With ωB97M-V/C-PCM//B3LYP-D4 with no outer waters and a literature proton hydration energy, we obtain for the acid dissociation [Co(C₆H₅O₂)(H₂O)₄]⁺ ⇌ [Co(C₆H₄O₂)(H₂O)₄] + H⁺ in water (ligand, in any protonation state: catecholate) (remark: the same calculation in ωB97M-V/SMD missed its lab check) a pKa at 25 °C of 6.6.